{"formula": "InMnNb₆", "sg": "No. 200", "xc": "hybrid DFT (HSE06)", "density of states within about 0.2 eV of the Fermi level [states/eV per atom]": 0.483}